DFT results

At the optPBE-vdW level, monoclinic Ba2SrTl3S3Cl3 (Cm, monoclinic) shows a hole mass (harmonic mean over directions) of 1.157 m_e and an energy of mixing from SrTlSCl and BaTlSCl in the R3m structure of 0.381 meV/atom. According to rev-vdW-DF2, triclinic PdPtSn2S8 (P-1, triclinic) has a volume of 21.0 Å³ per atom.